a 3-atom Mg cluster on bare TiN(111), ending in Ti, lowest form found, unreacted with the surface by RPBE (remark: the same calculation in r2SCAN+rVV10 missed its lab check; the slab's magnetism may be an artefact) → formation energy per atom relative to the bulk metal -0.37 eV, Eb/n relative to isolated gas-phase atoms (positive = bound) 1.70 eV
Ni_4 on α-cristobalite SiO2(101) with 4.9 F/nm², lowest-energy isomer identified, without surface reaction by rev-vdW-DF2 (remark: the same calculation in r2SCAN+rVV10 missed its lab check) → formation energy per atom relative to the bulk metal 2.42 eV
Co cluster with 2 atoms on H-covered Si(111), at one H per top Si atom, most stable structure found, including reactions with the surface by rev-vdW-DF2 (remark: the same calculation in r2SCAN+rVV10 missed its lab check; it reacts with the surface, and a lower structure may well be missing) → formation energy per atom relative to the bulk metal 1.56 eV, Eb/n relative to isolated gas-phase atoms (positive = bound) 3.61 eV
Ta3 cluster on freestanding monolayer MoS2 with one in 16 top S atoms missing, lowest-energy isomer identified, without surface reaction by r2SCAN+rVV10 (remark: this method missed its lab check; rests on an intact structure that is metastable against reacting with the surface; the flat form isn't level) → formation energy per atom relative to the bulk metal 2.51 eV, Eb/n relative to isolated gas-phase atoms (positive = bound) 5.80 eV